| Formula | Symmetry | experimental value | Functional | ρ [g/cm3] | Energy above the convex hull of competing phases [meV/atom] |
|---|---|---|---|---|---|
| RbBiF4 | R-3m | RbBiF4 (Fm-3m): density = 6.3 g/cm³ | r2SCAN+U | 5.61 | 30 |